{"compound": "Ta2CrMn2Co", "space_group": "C2/m", "method": "RPA@PBEsol", "remark": "doubtful: it includes the strain energy of another functional's geometry", "ΔH_mix relative to Ta2CrMn3 (R-3m) and Ta2CrCo3 (R-3m) [meV per atom]": 10.98}